Calculated properties

With BEEF-vdW, we obtain for Sr2Fe3O5 (space group Immm) a net magnetization of 1.07 μB/atom. Calculations on ScMnFe2C (space group P4/mmm) with HSE03 yield a mean density of states in a window of roughly ±0.2 eV centred on E_F of 0.369 states/eV per atom, a near-E_F spin polarization of -8.25 % and a maximum site-projected spin moment of 3.084 Bohr magnetons. Calculations on V3Ir3Ge2Si (space group P-62m) with r2SCAN yield a ρ of 11.46 g/cc, a mean nearest-neighbour distance of 2.499 Å, a cell length a of 6.387 Å, a c lattice constant of 3.704 Å and a ⟨d_NN⟩ (V site, 11-fold coordination) of 2.800 Å. With SCAN+rVV10, we obtain for Bi8Te3 (space group R-3m) (-3% uniaxial strain along [0001]) a cell volume per atom of 33.6 Å³/atom. With HSE06+D3, we obtain for HgF (space group I4/mmm) (at 0.5 GPa) (remark: without LO-TO splitting) a highest phonon wavenumber at q = 0 (without LO–TO splitting) of 356 cm-1. Calculations on ordered Cd0.2Hg0.4Zn0.4Se (space group R3m) with r²SCAN+D3(BJ) yield a computed lowest direct band-gap energy E_dir of 0.222 eV. With r2SCAN, we obtain for Y2NiO4 (space group Cmce) a net magnetization of 0.00 μB/atom. With vdW-DF, we obtain for rock-salt ScN (space group Fm-3m) a computed lowest direct band-gap energy E_dir of 1.059 eV. In experiments on it, the smallest direct gap is 2.1 eV (rock-salt). With r2SCAN, we obtain for Hf5MoRu4 (space group P4/mmm) a cell volume per atom of 17.1 Å³/atom. Calculations on BaZnO2 (space group P3121) (-2.4% biaxial strain in the (10-10) plane, other dimensions held) with mBJ yield an effective mass of electrons of 0.47 m0. With PET-OMat-S (machine-learned potential), we obtain for Cu4ZnPb (space group P-1) (remark: without LO-TO splitting) a highest phonon wavenumber at q = 0 (without LO–TO splitting) of 195 cm-1. With PBEsol, we obtain for YScAl4N6 (space group Pm) (uniaxial strain ∥ [001]: +2.4%, transverse dimensions constant) a computed band-gap energy of 1.24 eV.